[mBJ] Sr2HfPtO6 in C2/m, at 20 GPa: calculated E_gap = 2.95 eV
[HSE06] NaZnCdInS4 in P1, P1 order with 60% unlike pairs (remark: doubtful: this method may have relaxed the cell to another structure than the given one): calculated E_gap = 2.18 eV
[r2SCAN] Au2In in P63/mmc: calculated E_gap = 0.00 eV
[HSE06] Pb5CdSe6 in P-3m1, at 2 GPa: calculated E_gap = 0.75 eV
[SCAN] NaAuH2S2 in Pm, on the lattice of NaAgH2S2: calculated E_gap = 1.10 eV
[HSE06] Ir5CuAl4 in P4/mmm, -1.5% biaxial strain in the (001) plane: calculated E_gap = 0.00 eV
[HSE06] NaIn3Sb2Te2 in P-4m2: calculated E_gap = 0.87 eV
[TM] Ta6FeP2 in P-62m, +1.12% shear strain between [1-100] and [11-20]: calculated E_gap = 0.00 eV
[r2SCAN] Ag4Au5Zn in P2/m, +1% uniaxial strain along [100]: calculated E_gap = 0.00 eV
[HSE06] Ca2Ag in P-62m: calculated E_gap = 0.00 eV
[HSE03] WHfTe4 in Cm, on the lattice of WVTe4: calculated E_gap = 0.00 eV
[HSE06] MgCdHg2Se4 in P3m1, -2% biaxial strain in the (0001) plane: calculated E_gap = 0.55 eV
[CAM-B3LYP] Na4C4P3N in Pmm2: calculated E_gap = 6.31 eV
[HSE06] Sr3WO6 in C2/m: calculated E_gap = 4.39 eV
[LDA] Ge5SSe4 in I4/m: calculated E_gap = 0.00 eV
[HSE06+D3(BJ)] C6H4BrNO in P21: calculated E_gap = 2.21 eV
[HSE06] Ca6MoWO12 in R-3: calculated E_gap = 4.16 eV
[HSE06] Cd3HgS2Se2 in R3m, +1.6% biaxial strain in the (11-20) plane: calculated E_gap = 1.05 eV
[r2SCAN] VPtS4 in P2/m: calculated E_gap = 0.00 eV
[SCAN] Au8SF6 in R-3 (remark: doubtful: the gap is so narrow that the bands may be crossed or inverted): calculated E_gap = 0.08 eV
[LDA] C11H17NS3 in P1: calculated E_gap = 2.82 eV
[B3PW91] C6H4ClN3 in P-1, at 1.5 GPa: calculated E_gap = 4.08 eV
[HSE06] Mg2CdSnSe4 in C2: calculated E_gap = 0.00 eV
[HSE06] Y6Ag4AlGa in C2/m, +1.6% biaxial strain in the (010) plane: calculated E_gap = 0.00 eV